- SiH4 adsorbate on the (110) face of chlorinated rutile TiO2, 2.6 terminal Cl/nm² and 2.6 bridging Cl/nm², coverage 0.87 per nm², reacted: split into SiH2Cl (with Cl from the surface, on O) and H2 (unbound), 2 Si-H bonds opened and 1 H-H bond formed: r2SCAN+rVV10 (remark: not checked against measurements; depends on the slab's thickness; other products may be lower) reactive adsorption energy E_ads vs. gas-phase adsorbate (more negative = stronger binding) -1.62 eV